At the rVV10 level, KLiPb2S3 (space group No. 8) (remark: doubtful) shows a directional harmonic mean hole mass ⟨1/mh*⟩⁻¹ of 2.710 m_0.
According to DFT (PBEsol), ordered Sn0.75Ge0.25O2 (space group No. 47) (+0.5% (010) biaxial strain) has a directional harmonic mean hole mass ⟨1/mh*⟩⁻¹ of 1.544 m_0, a total energy per atom referenced to zero strain of 0.729 meV per atom and a direction-averaged in-plane stress σip (positive for tension) of 2.428 GPa.
At the SCAN level, YAuO2 (space group P63/mmc) (+3% uniaxial strain along [11-20]) shows a directional harmonic mean hole mass ⟨1/mh*⟩⁻¹ of 0.708 m_0, a total energy per atom referenced to zero strain of 5.985 meV per atom and a uniaxial normal stress (compression negative) of 3.981 GPa.
According to HSE06 hybrid DFT, NaLiCrO4 (space group No. 82) (remark: doubtful) has a directional harmonic mean hole mass ⟨1/mh*⟩⁻¹ of 8.043 m_0.
At the TPSS level, Mg2HgZnS4 (space group No. 156) shows a directional harmonic mean hole mass ⟨1/mh*⟩⁻¹ of 0.460 m_0.
According to rev-vdW-DF2, S (space group Pnnm) (at 3 GPa) has a directional harmonic mean hole mass ⟨1/mh*⟩⁻¹ of 1.063 m_0.
According to r²SCAN+D3(BJ), Ba2In2O5 (space group Ima2) (-2% uniaxial strain along [010]) (remark: doubtful) has a directional harmonic mean hole mass ⟨1/mh*⟩⁻¹ of 0.692 m_0.
At the DFT-LDA level, Li4NI (space group P4/nmm) (remark: doubtful: the gap is so narrow that the bands may be inverted) shows a directional harmonic mean hole mass ⟨1/mh*⟩⁻¹ of 0.898 m_0.
According to DFT (PBEsol), LiInGeSe4 (space group I-4) has a directional harmonic mean hole mass ⟨1/mh*⟩⁻¹ of 0.370 m_0.
At the r2SCAN meta-GGA level, KLaZr2O6 (space group No. 12) shows a directional harmonic mean hole mass ⟨1/mh*⟩⁻¹ of 2.215 m_0.
At the rVV10 level, C14N2H6TeSe (space group No. 1) (remark: doubtful: the cell isn't fully relaxed) shows a directional harmonic mean hole mass ⟨1/mh*⟩⁻¹ of 0.628 m_0.
At the r2SCAN meta-GGA level, niobium pentoxide (space group No. 51) (+2% biaxial strain parallel to (001), zero out-of-plane strain) shows a directional harmonic mean hole mass ⟨1/mh*⟩⁻¹ of 1.824 m_0, a total energy per atom referenced to zero strain of 14.55 meV per atom and a direction-averaged in-plane stress σip (positive for tension) of 9.363 GPa.
According to mBJ, thortveitite-type In2Ge2O7 (space group C2/m) has a directional harmonic mean hole mass ⟨1/mh*⟩⁻¹ of 1.998 m_0.
At the r2SCAN meta-GGA level, sodium selenide (space group No. 224) (remark: doubtful) shows a directional harmonic mean hole mass ⟨1/mh*⟩⁻¹ of 1.227 m_0.
According to r²SCAN+D3(BJ)-ATM, Rb2TeSeS4 (space group No. 1) (uniaxial [001] strain of +1.2%) (remark: doubtful) has a directional harmonic mean hole mass ⟨1/mh*⟩⁻¹ of 1.338 m_0.
According to DFT (PBEsol), K3Na2AuO2Te (space group P-4m2) has a directional harmonic mean hole mass ⟨1/mh*⟩⁻¹ of 1.376 m_0.
According to MS2, BaSrAg2P2 (space group P-3m1) (remark: doubtful: the gap is so narrow that the bands may be inverted) has a directional harmonic mean hole mass ⟨1/mh*⟩⁻¹ of 0.106 m_0.
According to rev-vdW-DF2, Ga6Al2Se5S3 (space group P3m1) (-1.5% biaxial strain in the (0001) plane) has a directional harmonic mean hole mass ⟨1/mh*⟩⁻¹ of 0.437 m_0, a total energy per atom referenced to zero strain of 4.303 meV per atom and a direction-averaged in-plane stress σip (positive for tension) of -1.881 GPa.
At the r2SCAN meta-GGA level, C8H8I4 (space group No. 14) (uniaxial [010] strain of +3%) shows a directional harmonic mean hole mass ⟨1/mh*⟩⁻¹ of 1.384 m_0.
At the r²SCAN+rVV10 level, Cd2Ti2SnO8 (space group No. 12) shows a directional harmonic mean hole mass ⟨1/mh*⟩⁻¹ of 1.423 m_0.
According to DFT-LDA, 15R-silicon carbide (uniaxial [1-100] strain of -0.8%) has a directional harmonic mean hole mass ⟨1/mh*⟩⁻¹ of 0.762 m_0. When unstrained SiC (phase not stated) is measured, the hole mass is 1 m_e.
At the r2SCAN meta-GGA level, LaYbSe2S (space group No. 36) (uniaxial [010] strain of +0.75%) (remark: 4f levels left out) shows a directional harmonic mean hole mass ⟨1/mh*⟩⁻¹ of 0.538 m_0, a total energy per atom referenced to zero strain of 0.284 meV per atom and a uniaxial normal stress (compression negative) of 0.486 GPa.
According to DFT-LDA, CaPbY4O8 (space group F-43m) has a directional harmonic mean hole mass ⟨1/mh*⟩⁻¹ of 2.014 m_0.
At the r2SCAN meta-GGA level, B5PAs4 (space group No. 160) shows a directional harmonic mean hole mass ⟨1/mh*⟩⁻¹ of 0.231 m_0.
At the r2SCAN meta-GGA level, potassium tetrachloroaurate (space group No. 14) (remark: doubtful) shows a directional harmonic mean hole mass ⟨1/mh*⟩⁻¹ of 2.955 m_0.
At the DFT (PBEsol) level, In3Ga4AlP8 (space group No. 6) shows a directional harmonic mean hole mass ⟨1/mh*⟩⁻¹ of 0.247 m_0 and a median optical transition energy E_med of 4.120 eV.
At the DFT (PBEsol) level, Ag2VPO6 (space group No. 12) (-1% (100) biaxial strain) (remark: doubtful) shows a directional harmonic mean hole mass ⟨1/mh*⟩⁻¹ of 3.076 m_0.
At the vdW-DF2 level, C22H18B2 (space group P21/c) (at 8 GPa) (remark: doubtful) shows a directional harmonic mean hole mass ⟨1/mh*⟩⁻¹ of 2.162 m_0.
At the revTPSS level, LaCN2Cl (space group No. 11) (-2.4% (001) biaxial strain) (remark: doubtful) shows a directional harmonic mean hole mass ⟨1/mh*⟩⁻¹ of 0.922 m_0.
At the DFT (PBEsol) level, LiYTi2O6 (space group R3) (remark: doubtful) shows a directional harmonic mean hole mass ⟨1/mh*⟩⁻¹ of 6.502 m_0.
According to DFT (PBEsol), ordered CuI0.75Cl0.25 (space group No. 215) has a directional harmonic mean hole mass ⟨1/mh*⟩⁻¹ of 0.429 m_0.
According to r²SCAN+D3(BJ), CdI2-type hafnium diselenide has a directional harmonic mean hole mass ⟨1/mh*⟩⁻¹ of 0.326 m_0.